Computed values

MnSrSb₂ (P4/nmm); r²SCAN+DMFT at 600 K with a fixed double counting (remark: with mostly assumed scattering); electronic contribution to the thermal conductivity of the paramagnetic phase at 600 K (DMFT): 30.8 W/(m·K)